When a substitutional bromine impurity at the oxygen site (Br_O) (5-fold site) in perovskite LaVO3 in Pnma (1 of 24 replaced) is calculated with HISS (remark: not the ground state), the net spin moment of the cell is 17 μB and the largest spin moment on one atom is 2.153 μB.

We ran BEEF-vdW on the (110) face of tetragonal Au3AgCu2 intermetallic in P4/mmm (t_film = 8.0 Å) (remark: doubtful: it includes the strain energy of another functional's geometry) and found that its surface energy is 0.94 J/m2.

We ran r2SCAN+SOC on monoclinic Y6SiTe3S2(100) in C2/m (t_film = 10.0 Å) (remark: doubtful: it includes the strain energy of another functional's geometry) and found that its surface energy is 1.23 J/m2.

When rhombohedral BaPdZn2 intermetallic in R3m is calculated with MACE-MPA-0 (machine-learned potential) (remark: without LO-TO splitting), the top optical phonon is 172 cm-1.

We ran TASK on tetragonal YB2C2(101) in I4/mcm (t_film = 10.6 Å) and found that its work function is 2.47 eV.

When MoNiCu in P-6m2 is calculated with EAM (force field), the volume is 13.5 Å³/atom.

We ran DFT-r2SCAN on the (100) surface of FrK2NbO4 in I-42m (13.0 Å film) and found that its surface energy is 0.37 J/m2.

When Ir substituting for Rh (site 2 of 3) in Ca2RuRh3Si4 in P-4m2 (1 in 12) is calculated with DFT-r2SCAN, the substitution energy is 0.03 eV.

We ran DFT-r2SCAN on a neutral zirconium self-interstitial (Zr_i) in rhombohedral aluminum hafnium zirconium carbide (Al4HfZr2C6) in R-3m (vs. pure elements, 52 atoms/cell) and found that its defect formation energy is 1.54 eV.

When orthorhombic zirconium tin sulfide (ZrSnS4) in Imma is calculated with DFT-PBEsol, the volume is 23.1 Å³/atom.

We ran DFT-HSE06 on the (110) surface of Ti2RuRh in Fm-3m (4.3 Å film) (remark: doubtful: it includes the strain energy of another functional's geometry) and found that its surface energy is 2.14 J/m2.

We ran BEEF-vdW on the (100) face of tetragonal copper gallium silicide (Cu7GaSi2) in I4/mmm (t_film = 4.0 Å) and found that its theoretical band gap is 0.00 eV.

We ran DFT-HSE06 on the (101) face of tetragonal ZrPd5In4 intermetallic in P4/mmm (t_film = 13.0 Å) and found that its theoretical band gap is 0.00 eV.

We ran BEEF-vdW on orthorhombic iron platinum germanide (Fe2Pt5Ge) in Pbam and found that its density of states within about 0.4 eV of the Fermi level is 0.947 states/eV per atom and its largest spin moment on one atom is 3.050 μB.

When a neutral As vacancy in Ba5As2 in P-1 (28-atom cell) is calculated with DFT-PBEsol, the density of states within about 0.4 eV of the Fermi level is 1.060 states/eV per atom.

When Li substituting for Zn in W2Ir3Zn in P4/mmm (1 in 4) is calculated with rev-vdW-DF2 (remark: doubtful: it includes the strain energy of another functional's geometry), the substitution energy is 0.23 eV.